DFT results

## IrCr3Cd2S8 in P4_332, (100) face
r2SCAN results
surface energy: 0.87 J/m²

## Ti8O2N3 in C2/m, (100) face
r2SCAN results
surface energy: 1.91 J/m²

## Ru4TiHfGe2 in R-3m, (0001) face
r2SCAN results
remark: may be polar
surface energy: 2.72 J/m²

## Sc8SbO4(AsO4)7 in I-42m, (310) surface
r2SCAN results
surface energy: 0.91 J/m²

## AlCoSr2O6 in Fm-3m, (110) face
r2SCAN results
surface energy: 1.10 J/m²

## YB2C2 in P4/mbm, (102) face
r2SCAN results
surface energy: 1.89 J/m²

## SnCaCs2I6 in P2_1/c, (001) face
r²SCAN+rVV10 results
surface energy: 0.22 J/m²

## LiSiB6 in Cmce, (110) face
r2SCAN results
surface energy: 2.48 J/m²